DFT results

- Al₂ZnGeN₄ (space group I4̄2m, no. 121): r2SCAN rms displacement of N along c at 298 K 0.062 angstrom, 298 K rms displacement ⟨u_⊥c²⟩^(1/2) of nitrogen atoms 0.060 angstrom
- SrK₂P₄O₁₂ (space group I4̄, no. 82): r2SCAN (remark: signs depend on the cell's orientation) piezoelectric modulus e14 0.18 C m⁻², piezoelectric modulus e15 0.08 C m⁻², piezoelectric modulus e31 0.00 C m⁻², piezoelectric modulus e36 0.16 C m⁻²
- AuCa₂As (space group Fm3̄m, no. 225): r2SCAN centroid of the Ca-projected phonon DOS 157 cm-1, centroid of the Au-projected phonon DOS 46 cm-1, centroid of the As-projected phonon DOS 112 cm-1
- LaPt (space group Cmcm): r2SCAN Fermi velocity vF (rms) 0.62 ×10⁶ m/s, logarithmic moment ωln of the Eliashberg function 8.4 meV, coupling-weighted RMS phonon energy 9.9 meV, λ⟨(ħω)²⟩ 44 meV², median phonon energy weighted by α²F(ω)/ω 8.8 meV, energy of the highest-frequency phonon mode 18 meV
- Ca₂(C₂O₄)Cl₂·2H₂O (space group C2/m, no. 12): r2SCAN highest longitudinal-optic (LO) polar mode frequency 3517 cm-1
- TaCu₂AgS₄ (space group P4̄2m, no. 111), holes: HSE06 + spin-orbit coupling maximum power factor divided by relaxation time at 300 K 12 ×10¹⁰ W/(m K² s), maximum power factor divided by relaxation time at 600 K 32 ×10¹⁰ W/(m K² s), maximum power factor divided by relaxation time at 900 K 48 ×10¹⁰ W/(m K² s)
- Sn₂ZnCdAs₄ (space group I4̄, no. 82), holes: HSE06 + spin-orbit coupling 900 K Seebeck coefficient when doped to 1e+18 carriers per cubic centimeter 13 uV/K, 900 K Seebeck coefficient when doped to 1e+19 carriers per cubic centimeter 400 uV/K, 900 K Seebeck coefficient when doped to 1e+20 carriers per cubic centimeter 239 uV/K, 900 K Seebeck coefficient when doped to 1e+21 carriers per cubic centimeter 103 uV/K
- PdCaF₆ (space group R3̄, no. 148), holes: r²SCAN + spin-orbit coupling (remark: The holes are so heavy that they may hop rather than move in bands, which the calculation assumes) 600 K Seebeck coefficient when doped to 1e+18 carriers per cubic centimeter 872 uV/K, 600 K Seebeck coefficient when doped to 1e+19 carriers per cubic centimeter 674 uV/K, 600 K Seebeck coefficient when doped to 1e+20 carriers per cubic centimeter 475 uV/K, 600 K Seebeck coefficient when doped to 1e+21 carriers per cubic centimeter 275 uV/K
- AuSn (space group Pnma): PBEsol + spin-orbit coupling ρ(300 K) 18.0 uOhm cm; vs lab value: AuSn (P63/mmc): resistivity = 11.1 μΩ cm (298 K)
- LaInOSe2 (space group Aem2): r2SCAN spontaneous polarization Ps 15.9 μC/cm², upper bound on the polarization switching barrier 2.4 meV per atom, potential-well depth of the polar phase (upper limit) 2.4 meV per atom, ideal polarisation reversal field (upper limit) 1.7 MV/cm, energy of the nonpolar reference structure relative to the polar phase 2.4 meV per atom
- In₅S₅Br (space group Pmn2₁, no. 31): r²SCAN + spin-orbit coupling intrinsic Seebeck coefficient along the a axis at 900 K -269 uV/K, Seebeck coefficient Sb of the undoped material at 900 K -447 uV/K, Seebeck coefficient Sc of the undoped material at 900 K 218 uV/K
- InCl3 (space group C2/m), at 600 K: r²SCAN+rVV10 κ_lat (a axis) 1.5 W m⁻¹ K⁻¹